CaCu₆O₈ in Fm3̄m, No. 225, neutral copper vacancy, 30-atom cell | r2SCAN | mean outward shift of the defect site's first shell of neighbours: 0.295 Å | largest shift of a host atom: 0.295 Å